DFT (r2SCAN) gives Mn5Ge3C [P63/mcm] a magnetization M of 1.47 μB per atom.
r²SCAN+rVV10 gives Al2Te2S [R-3m] a magnetization M of 0.00 μB per atom.
r²SCAN+U gives Fe9In3O16 [P1] a magnetization M of 0.00 μB per atom.
DFT (r2SCAN) gives V4MnFe2 [I4/mmm] a magnetization M of 0.00 μB per atom.
r²SCAN+rVV10 gives GeV3OS4 [P2/m] (remark: the magnetic order is undecided) a magnetization M of 0.34 μB per atom.
DFT (r2SCAN) gives Ga2TiO2 [Cm] (remark: the magnetic order is undecided) a magnetization M of 0.05 μB per atom.
DFT (r2SCAN) gives ZrMo2O5 [C2/c] a magnetization M of 0.00 μB per atom.
r²SCAN+D4 predicts that Sb4Si2Te3 [P-3m1] has a magnetization M of 0.00 μB per atom.
r²SCAN+rVV10 predicts that Bi2Cd2Mn3In4Te8 [Pmm2] has a magnetization M of 0.26 μB per atom.
DFT (r2SCAN) gives Ca2MgS3 [Pnma] a magnetization M of 0.00 μB per atom.
DFT (r2SCAN) predicts that YMoAlC [Pbcm] has a magnetization M of 0.00 μB per atom.
r²SCAN+rVV10 gives BiGaO2 [P21/c] a magnetization M of 0.00 μB per atom.
DFT (r2SCAN) predicts that K2Na3B3 [P-4m2] has a magnetization M of 0.00 μB per atom.
r²SCAN+rVV10 predicts that LaNbF7 [P21/c] has a magnetization M of 0.11 μB per atom.
r²SCAN+U predicts that CuNi2PtO5 [C2/m] has a magnetization M of 0.11 μB per atom.
DFT (r2SCAN) predicts that calcium hydride [Fm-3m] has a magnetization M of 0.00 μB per atom.
r²SCAN+U gives Na2Ni3Cl8 [R-3m] (remark: the magnetic order is undecided) a magnetization M of 0.00 μB per atom.
hybrid DFT (HSE06) gives TiGeMoO6 [Pc] a magnetization M of 0.00 μB per atom.
DFT (r2SCAN) gives Y3B [R-3m] (remark: the magnetic order is undecided) a magnetization M of 0.14 μB per atom.
r²SCAN+rVV10 gives YMnTe3 [Cmcm] a magnetization M of 0.80 μB per atom.
DFT (r2SCAN) predicts that Gd7Ni4Sb7 [R3] (remark: the magnetic order is undecided) has a magnetization M of 0.00 μB per atom.
r²SCAN+rVV10 gives TiSbTe4 [P3] (remark: the magnetic order is undecided) a magnetization M of 0.01 μB per atom.
DFT (r2SCAN) predicts that LiY [Pm-3m] has a magnetization M of 0.00 μB per atom.
DFT (r2SCAN) gives Cs2NaOsO6 [Fmm2] (remark: the magnetic order is undecided) a magnetization M of 0.10 μB per atom.